the gas-phase dissociative electron attachment e⁻ + GeMe3(dmae) → GeMe3⁻ + dmae (dmae: 2-dimethylaminoethoxo) was studied in ωB97M-V//ωB97X-D3(BJ) (remark: not checked against measurements), where its 0 K thermochemical limit for the reaction equals 2.79 eV. Within rev-vdW-DF2//r²SCAN+rVV10, the reaction SiCl3* → SiCl2* + Cl* (decomposition of an adsorbed fragment; the group's Cl moves to a surface Ge atom that is two bonds from its site, and its Si atom bonds to a surface Ge atom that is two bonds from its site) at the two atoms of one dimer (Ge-SiCl3 and Ge-Cl) on otherwise bare Si(001)-2×1 with a single-atomic-layer Ge termination (2.36 nm² cell) (remark: r2SCAN+rVV10 missed its lab check on barriers; a state with two lone dangling bonds may have a lower, spin-polarized form) is found to have an activation energy of 1.18 eV and a reverse activation energy of 0.64 eV. The Ta vacancy at the 1/2⟨111⟩ 71° mixed dislocation in Ta (#229) (Burgers vector 1/2⟨111⟩, line along ⟨111⟩, glide plane (110), one defect per 8.5 Å of line) was studied in GGA-PBEsol, where its distance of the lowest-energy site from the dislocation core centre equals 1.3 Å. Within rev-vdW-DF2//r²SCAN+rVV10, the reaction O-H* + HfCl4 → O-HfCl3* + HCl (first ligand exchange) on hydroxylated (0001) surface of hexagonal La2O3 with 10.0 OH groups per nm² (1.20 nm² cell) (remark: not checked against measurements; other bonds change too) is found to have an adsorption energy before reaction (negative if bound) of -3.45 eV, an energy change on going from the separated reactants to the separated products of -1.83 eV, a reaction energy to the adsorbed product state, referenced to the separated reactants, before desorption of -2.52 eV and an E_des (product) of 0.69 eV. Within rev-vdW-DF2, Ge substituting for one Co atom 1.9 Å beneath the (0001) surface of ferromagnetic Co (remark: this method missed its lab check on pure metals) is found to have an E_sub (Ge from Ge(s), Co to FM Co(s)) of -0.06 eV and a segregation energy E_seg with respect to the same type of site at a depth of 4.0 Å (negative if this site is favoured) of 0.19 eV. Within B2GP-PLYP-D3(BJ)//ωB97X-D3(BJ), e + AlOCl2 → Cl + AlOCl+ + 2e (dissociative ionization, gas phase) (remark: not checked against measurements) is found to have a 0 K thermochemical limit for the reaction of 13.12 eV. Within LAK ΔSCF on r²SCAN geometries, an O atom (of a hydroxyl; neighbours In at 2.06 Å (which has 4 O), In at 2.30 Å (5 O); H at 0.968 Å; 0.97 Å from the defect) at interstitial H (charge +1; as a hydroxyl; nearest metals In at 2.6 Å, In at 2.6 Å, Zn at 3.7 Å, Zn at 3.7 Å and Zn at 3.8 Å) in low-density a-InGaZnO4 model with ρ = 4.75 g·cm⁻³ (remark: a learned potential made the glass; without the cell's charged background, about 0.2 eV higher per unit of positive charge) is found to have an O 1s core-level binding energy shift relative to the O average in the defect-free film of 1.63 eV. Within GGA-PBEsol, a 4-atom Ir nanocluster on the CH3-capped Si(111) surface, one CH3 per top Si atom (lowest form found, unreacted with the surface) (remark: the same calculation in r2SCAN+rVV10 missed its lab check) is found to have an E/atom above the bulk metal of 3.89 eV and a per-atom atomization energy of the supported cluster, to free atoms and the bare surface of 4.48 eV.